{"compound": "GeMn2F6", "space_group": "P-31m, No. 162", "method": "HSE06", "net magnetic moment μ [Bohr magnetons per atom]": 1.11}